Compound; Symmetry; Theory; Result
AuBaSn2Zn; No. 119; DFT-r2SCAN; "interband ε2 (0.5 eV) 33; interband ε2 (0.75 eV) 12; interband ε2 (1 eV) 8.0; interband ε2 (1.25 eV) 14; interband ε2 (1.5 eV) 17; interband ε2 (2 eV) 22"
In4Sb3Se; No. 121; r2SCAN+rVV10; "interband ε2 (0.5 eV) 9.6; interband ε2 (0.75 eV) 9.8; interband ε2 (1 eV) 2.7; interband ε2 (1.25 eV) 0.93; interband ε2 (1.5 eV) 0.56; interband ε2 (2 eV) 3.7"
C3NSe4Y8; No. 166; DFT-r2SCAN; "interband ε2 (3 eV) 4.5; interband ε2 (5 eV) 7.7"
Mo2Ga5; P4/mbm; DFT-r2SCAN; "interband ε2 (0.5 eV) 51; interband ε2 (0.75 eV) 43; interband ε2 (1 eV) 37; interband ε2 (1.25 eV) 31; interband ε2 (1.5 eV) 28; interband ε2 (2 eV) 20"